Computed values

formula, case, functional, remark, result
a-SiO2 with a surface OH coverage of 4.1 per nm², "reaction O-H* + Hf(MeCp)2Me(OMe) → O-Hf(MeCp)2(OMe)* + CH4 (Hf(MeCp)2Me(OMe) = methoxo(methyl)bis(methylcyclopentadienyl)hafnium) at a full inhibitor layer of (dimethylamino)trimethylsilane (bound by SiMe3(NMe2) + H* → SiC3H9* + C2H7N; 2.8 per nm²), 1.45 nm² periodic slab model", HSE06-D3(BJ)//r2SCAN+rVV10, "not checked against measurements; a structure isn't fully relaxed; from a constrained structure, not a true saddle; one patch of a glass that a learned potential made; the slab has a lower form", "transition-state energy (relative to the separated reactants) 2.96 eV; activation barrier (from the adsorbed state) 3.74 eV; shift of the transition-state energy by the inhibitor (inhibited less uninhibited surface, each at its best site) 3.76 eV"
clean (10-10)-oriented slab of wurtzite ZnO, "reaction ZnCl2(PEt3)* + PEt3(g) → ZnCl2(PEt3)2* at a top Zn atom (originally bonded to 3 O), in-plane supercell area: 1.34 nm2", HSE06-D3(BJ)//r2SCAN+rVV10, not checked against measurements; a state may be metastable, reaction energy of the ligand's uptake -1.42 eV
the reaction CH2C(C)C(C)CHO* + O* → CH2C(C)C(C)CO* + OH* on Ru(0001), -, RPBE//rev-vdW-DF2, -, activation barrier from the separately adsorbed reactants 1.75 eV
Hf(NMe2)4 adsorbed on β-Si3N4(0001) with 6.0 OH and 6.0 NH per nm², molecularly adsorbed at 0.67 per nm², RPA+rSE@PBEsol//r2SCAN+rVV10, "not checked against measurements; the surface is metastable, as it has a lower form; at best metastable, as a reacted form is lower in r2SCAN+rVV10", adsorption energy (negative if bound) -0.92 eV
bare Mo(110) slab, "Mo(CO)6 adsorbed on a full inhibitor layer of 1-octanethiol (bound by OctSH → C8H17S* + ½ H2; 5.9 per nm²), 1.54 nm² periodic slab model", r2SCAN+rVV10, not checked against measurements, molecular adsorption energy (negative if bound) -0.38 eV
H_i in an Mo(110)/a-Al2O3/Mo(110) stack, "interface 1, 2.7 Å on the electrode side, density per area 8.9×10¹³ cm⁻²", r²SCAN, one site in one model, "length of the H atom's shortest bond, to Mo 1.84 Å; Bader charge of the H atom -0.56 e"
4H-SiC, "Va_{Si}, 4H polytype, charge -1, spin 3/2, on the hexagonal site of Si, about C3v symmetry, nucleus: Si with 4 C at 1.84 to 1.90 Å, 1.84 Å from the atom with the most spin, mean of 3 alike", HSE06, the isotropic part lacks core polarization, principal ²⁹Si hyperfine value (smallest in size) 7.85 MHz; principal ²⁹Si hyperfine value (middle in size) 8.14 MHz; principal ²⁹Si hyperfine value (largest in size) 8.42 MHz
gas-phase dissociative electron attachment e⁻ + SiMe2(NHtBu) → SiMe2⁻ + NHtBu, -, ωB97M-V//ωB97X-D3(BJ), not checked against measurements, thermochemical threshold energy at 0 K 2.73 eV